{"formula": "Fe9Mn7", "sg": "#221", "xc": "PBEsol", "a [Å]": 5.549}
{"formula": "La4YSe5", "sg": "I4/m", "case": "(001) surface, 9.0 Å film", "xc": "r²SCAN", "remark": "doubtful", "DOS within ~0.2 eV of E_F [states/eV per atom]": 0.495}
{"formula": "MoS2Se2V", "sg": "#6", "case": "v_Se^0 (site 3 of 4), vs. pure elements, 24 atoms/cell", "xc": "rVV10", "ΔE_f [eV]": 1.60}
{"formula": "Ba3O9Sc2Ta", "sg": "#164", "case": "Sc_Ba^0 (site 1 of 2), 30 atoms/cell", "xc": "PBEsol", "DOS within ~0.4 eV of E_F [states/eV per atom]": 0.447}
{"formula": "AlHSiSr", "case": "(11-20)-oriented film, thickness ~8 Å, F replacing the outermost H atoms", "xc": "HSE06", "VBM depth below vacuum [eV]": 4.33}
{"formula": "La2RuAgC", "sg": "P4/mmm", "case": "Mg substituting for Ag, 1 in 6", "xc": "r²SCAN", "DOS within ~0.4 eV of E_F [states/eV per atom]": 0.496}
{"formula": "In6Al2P5As3", "sg": "P1", "case": "neutral As vacancy (next to 1 Al and 3 In), 32-atom cell", "xc": "HSE06", "computed largest energy gap near the Fermi level [eV]": 0.866, "computed E_LUMO − E_HOMO [eV]": 0.000}
{"formula": "Rh7Sn", "sg": "#225", "case": "Pb_Sn, 1 of 4 replaced", "xc": "r²SCAN", "a [Å]": 7.734, "mean dopant–neighbour distance over the 12 closest atoms [Å]": 2.763, "relative change in mean atomic volume [%]": 0.611}
{"formula": "Ir2Co", "sg": "C2/m", "case": "(001) surface, 12.0 Å film", "xc": "LDA", "remark": "doubtful: it includes the strain energy of another functional's geometry", "γ_surf [J/m^2]": 3.73}
{"formula": "Mg2MnGaN4", "sg": "Pmn21", "case": "(010) surface, 11.4 Å film", "xc": "PET-OMat-S (machine-learned potential)", "γ_surf [J/m^2]": 1.16}
{"formula": "Cl3KTc", "sg": "#9", "case": "V_K^0 (site 1 of 2), 40 atoms/cell", "xc": "r²SCAN", "mean radial shift ⟨Δr⟩ of the defect's first neighbours (negative if inward) [Å]": 0.089, "displacement d_max of the most displaced host atom [Å]": 0.580}
{"formula": "Bi4Cl3ISe4", "sg": "#6", "xc": "WC", "computed band gap [eV]": 1.38}